Computed values

half-Heusler MgCuSb (F-43m), (111) surface, ending in Mg over Cu by r2SCAN → work function 3.84 eV
tantalum ruthenium phosphide (TaRuP) (Pnma), (001)-oriented surface, Ru termination above P by r2SCAN → work function 4.15 eV